Calculated properties

- LaSb5O12 (01-12) surface (R-3m), terminated by SbO3 over O, from the bulk band edges: r²SCAN E_vac − E_VBM 7.11 eV
- Cs2NaC6N9 (21-30) surface (P63/m), terminated by half a layer of N over C, CN (out of CN2), N, NaN0.5 (out of NaN), N, C, CN (out of CN2), Cs, 1.5 N (out of 2 N) and C, from the bulk band edges: r²SCAN E_vac − E_VBM 6.57 eV
- Gd2Ru2O7 (Fd-3m), (100) surface, ending in half a plane of Gd2Ru2 over O, from the bulk band edges: r²SCAN E_vac − E_VBM 3.32 eV
- MnSb2F12 (P-1), (011) surface, ending in F over F and F, from the bulk band edges: HSE E_vac − E_VBM 10.21 eV
- VF5 (001) surface (Pnma), terminated by half a layer of F over F, from the bulk band edges: r2SCAN+rVV10 E_vac − E_VBM 10.85 eV
- Ba4CoNbO8 (111) surface (Cmmm), terminated by O over 2 Ba, from the bulk band edges: r2SCAN+U E_vac − E_VBM 3.67 eV
- AgRu(SO4)2 (C2/m), (10-1) surface, ending in O over 3 O, from the bulk band edges: r²SCAN E_vac − E_VBM 6.41 eV
- Ca3IrO6 (10-1) surface (P21/c), terminated by O over O, from the bulk band edges: r²SCAN E_vac − E_VBM 5.77 eV